DFT results

Compound & Symmetry & Theory & Remark & Formation energy [eV/atom] \\
\hline
Ni4PdAgIn6 & P2/m & PET-OMat-S (machine-learned potential) & - & -0.17 \\
Li2InNiF8 & Cmmm & r2SCAN+rVV10 & doubtful: it includes the strain energy of another functional's geometry & -2.68 \\
Cd2Hg3S2Te3 & Cm & BEEF-vdW & - & -0.23 \\
Pt7AuSn & Imm2 & MACE-MPA-0 (machine-learned potential) & - & -0.11 \\
NaCdCO3F & P-6m2 & r²SCAN & - & -1.86 \\
Mo3Hg & Pm-3n & LDA & - & 0.28 \\
KZn2F5 & Immm & PBEsol & - & -2.38 \\
Cd2LuPt & Cmcm & r2SCAN+SOC & - & -0.65 \\
Ba2UAg2S5 & C2/m & PET-OMat-S+D3(BJ) (machine-learned potential) & - & -1.42 \\
Mn2AgSnTe4 & I-42m & LDA & doubtful: it includes the strain energy of another functional's geometry & 0.27 \\
LaPtGaSi & Cmcm & optB88-vdW & - & -0.94 \\
Sr2MgSe3 & P-3m1 & HSE06 & - & -1.92 \\